Simulation summary

Compound	System	Functional	Remark	Gibbs free energy of reaction at 25 °C with each gas at 1 bar [eV]	Gibbs free energy of reaction at 400 °C with each gas at 1 bar [eV]	Gibbs free energy of reaction at 900 °C with each gas at 1 bar [eV]
amorphous Sc2O3	reaction Sc-O + HF → Sc-F + H-O of one molecule with one Sc-O bond, at one 2.18 Å bond picked for a low transition state, with the attacked Sc bonded to 7 O, and the leaving O to 4 Sc at angles of 98°, 104° and 143° to the bond	r2SCAN+rVV10	this method missed its lab check on reaction energies; a learned potential made the glass; other bonds change too; the search is unsure in glasses with a metal; the molecule falls apart with no barrier; the attacked bond doesn't fully break	-0.81	-0.22	0.54